r2SCAN run on La2BiTe(11-20) surface (R-3m), 4.6 Å thick film finished: work function = 2.92 eV
PBEsol run on W2Mo9 (C2/m), (001) surface, 10.9 Å film finished: work function = 3.91 eV